Task: estimate the DFT (r2SCAN) result for Ga3AlBSb5 (R3m) (+1% biaxial strain in the (0001) plane).
Answer: volume 27 Å3/atom

Task: estimate the DFT (PBEsol) result for LiNO3 (R-3c) (+1.5% uniaxial strain along [1-100]).
Answer: volume 10 Å3/atom